Calculated properties

Crystal; Space group; Case; Theory; Remark; Result
CrB-type LaGa; Cmcm; -; r2SCAN+rVV10; -; energy of formation -0.7 eV per atom
GaSb, doped with 10^20.53 cm⁻³ Zn, grown at 700 °C with anion share 0.8; -; -; VASP (PBEsol with hybrid band edges); in holes, at the solubility limit; log10 of the doping limit per cm³ 20.43
LiPaO3; Pm-3m; -; HSE06 hybrid DFT; -; computed band gap 4.4 eV
vacancy-ordered double perovskite Cs2SnBr6; Fm-3m; -; r2SCAN+rVV10; -; net moment 0.0 μB per atom
La2AlGe; Amm2; -; DFT (PBE); -; net moment 0.1 μB per atom
BiSCl; R-3m; (10-14) surface; r2SCAN+rVV10; perhaps lowered by a distortion; surface energy 0.3 J/m²
ZrNiSb(101); Pnma; -; PET-MAD, on a structure that it relaxed and DFT didn't; -; "adsorption energy of C by a learned potential, which relaxed the structure 1.28 eV; adsorption energy of CO by a learned potential, which relaxed the structure -2.08 eV; adsorption energy of C less that of CO by a learned potential, which relaxed the structure 3.37 eV"
Ta6C2N; P-31m; -; r2SCAN meta-GGA; -; volume 14 Å³ per atom